Computed values

DFT (r2SCAN) run on La2PtTe in No. 166 finished: lowest optical phonon at the zone centre (negative if imaginary) = 68.56 cm⁻¹
HISS run on C15 TaV2 in No. 227, +0.8% biaxial strain in the (111) plane finished: lowest optical phonon at the zone centre (negative if imaginary) = -43.60 cm⁻¹
DFT (PBEsol) run on Nb4TaC2N3 in No. 187 finished: lowest optical phonon at the zone centre (negative if imaginary) = 86.99 cm⁻¹, resistivity from phonons at 300 K (in the basal plane) = 19.83 μΩ cm, resistivity from phonons at 300 K (along c) = 176.0 μΩ cm, electron-phonon coupling constant λ = 0.358, electrons' mean free path at 300 K = 5.593 nm
DFT (r2SCAN) run on Ag2LiGaF6 in Fm-3m finished: lowest optical phonon at the zone centre (negative if imaginary) = -98.93 cm⁻¹, mean electronic relative permittivity = 2.704, long-wavelength refractive index (mean over directions) = 1.644, birefringence (extraordinary less ordinary index) = 0.000
CHGNet 0.3.0 (machine-learned potential) run on L12 Ni3Ge in Pm-3m, -4.5% biaxial strain in the (111) plane, other dimensions held finished: lowest optical phonon at the zone centre (negative if imaginary) = -108.1 cm⁻¹
DFT (r2SCAN) run on FrBrCl in No. 12 finished: lowest optical phonon at the zone centre (negative if imaginary) = 17.68 cm⁻¹, mean electronic relative permittivity = 3.092, long-wavelength refractive index (mean over directions) = 1.758
PET-OMat-S (machine-learned potential) run on Si3Ge7 in No. 160, -2% biaxial strain in the (0001) plane finished: lowest optical phonon at the zone centre (negative if imaginary) = 47.11 cm⁻¹
DFT (r2SCAN) run on Ta2GaSi in No. 160 finished: lowest optical phonon at the zone centre (negative if imaginary) = 128.0 cm⁻¹
PET-OMat-S (machine-learned potential) run on Ga4AlN2As3 in R3m finished: lowest optical phonon at the zone centre (negative if imaginary) = 43.29 cm⁻¹
DFT (PBEsol) run on Sn2Ge5C in No. 35, +1.6% biaxial strain in the (100) plane, other dimensions held finished: lowest optical phonon at the zone centre (negative if imaginary) = 58.78 cm⁻¹
DFT (r2SCAN) run on WNbFe in No. 74 finished: lowest optical phonon at the zone centre (negative if imaginary) = 72.39 cm⁻¹
DFT (PBEsol) run on Cs4Cd2SnSi in No. 38, on the lattice of Cs4Zn2SnSi finished: lowest optical phonon at the zone centre (negative if imaginary) = 35.74 cm⁻¹
hybrid DFT (HSE06) run on CaSF in No. 12, on the lattice of BaSF finished: lowest optical phonon at the zone centre (negative if imaginary) = -82.42 cm⁻¹
DFT (r2SCAN) run on FePtCu2 in No. 99, on the lattice of FeNiCu2 finished: lowest optical phonon at the zone centre (negative if imaginary) = 115.5 cm⁻¹
DFT (PBEsol) run on In2GaN3 in P-3m1, -2% biaxial strain in the (0001) plane finished: lowest optical phonon at the zone centre (negative if imaginary) = 111.7 cm⁻¹, mean lattice thermal conductivity at 300 K = 6.704 W/(m K), lattice thermal conductivity across the c axis at 300 K = 6.404 W/(m K), lattice thermal conductivity along the c axis at 300 K = 7.305 W/(m K), mean lattice thermal conductivity at 300 K with a single isotope of each element = 6.715 W/(m K)
DFT (r2SCAN) run on SrCa2As2 in P-3m1, +2.4% biaxial strain in the (0001) plane finished: lowest optical phonon at the zone centre (negative if imaginary) = 97.07 cm⁻¹, mean electronic relative permittivity = 6.550, long-wavelength refractive index (mean over directions) = 2.559, birefringence (extraordinary less ordinary index) = 0.090
DFT (PBEsol) run on Al2AsBi in No. 21 finished: lowest optical phonon at the zone centre (negative if imaginary) = 46.61 cm⁻¹, mean lattice thermal conductivity at 300 K = 11.45 W/(m K), mean lattice thermal conductivity at 300 K with a single isotope of each element = 11.45 W/(m K)
PET-OMat-S+D3(BJ) (machine-learned potential) run on solid hydrogen peroxide (HO), +1.6% biaxial strain in the (110) plane finished: lowest optical phonon at the zone centre (negative if imaginary) = 85.10 cm⁻¹
HISS run on Mo2P3 in No. 187, +2.25% biaxial strain in the (0001) plane finished: lowest optical phonon at the zone centre (negative if imaginary) = 153.0 cm⁻¹
Stillinger-Weber (force field) run on CdZn4SeTe4 in No. 160, -1.2% biaxial strain in the (10-10) plane finished: lowest optical phonon at the zone centre (negative if imaginary) = 34.05 cm⁻¹
DFT (PBEsol) run on Ag4Al in Immm, at 10 GPa finished: lowest optical phonon at the zone centre (negative if imaginary) = 73.48 cm⁻¹
DFT (PBEsol) run on LiMoOsIn in No. 216 finished: lowest optical phonon at the zone centre (negative if imaginary) = 156.3 cm⁻¹
SevenNet-0 (machine-learned potential) run on Cs2RbMg3H9 in R-3m finished: lowest optical phonon at the zone centre (negative if imaginary) = 50.67 cm⁻¹
MACE-MPA-0 (machine-learned potential) run on SrZn2P2 in I4/mmm finished: lowest optical phonon at the zone centre (negative if imaginary) = 62.98 cm⁻¹